DFT results

PBEsol on r2SCAN+rVV10 geometries gives the Pt(111)/wz-AlN(0001)/Pt(111) heterostructure under short-circuit conditions (8 cation planes thick, fcc Pt strained to fit the film, single domain, with 1/3 O added for each outermost cation at its top interface, polarized toward the top interface) (remark: not checked against measurements; an electrode reconstructed; an interface reacted; an electrode reconstructed in the reference capacitor; includes any change in the interface's reconstruction) an energy relative to the stoichiometric interface (O2 reference at 0 K, uncorrected) of -1.56 eV per O added.